Calculated properties

Hf6MnAl2 (P-62m) by r2SCAN meta-GGA -> volume scaling exponent of the magnetic moment 4.25, B 104 GPa
Ta3V4Sn (P4/mmm) by r2SCAN meta-GGA -> volume scaling exponent of the magnetic moment 2.17, B 170 GPa
Mn4PdS8 (C2/m) by r2SCAN meta-GGA -> volume scaling exponent of the magnetic moment 0.48, B 53.3 GPa
Mn2PdN (R-3m) by r2SCAN meta-GGA -> volume scaling exponent of the magnetic moment 0.56, B 139 GPa
Mg5FeRh6 (Immm) by r2SCAN meta-GGA -> volume scaling exponent of the magnetic moment 0.74, B 138 GPa
LaY9Sc2 (P4/mmm) by r2SCAN meta-GGA -> volume scaling exponent of the magnetic moment 1.75, B 38.1 GPa
La2MoMnSi2C (Cm) by r2SCAN meta-GGA -> volume scaling exponent of the magnetic moment 0.57, B 65.4 GPa
CrSn2O5 (P-1) by r2SCAN+U -> volume scaling exponent of the magnetic moment 0.27, B 152 GPa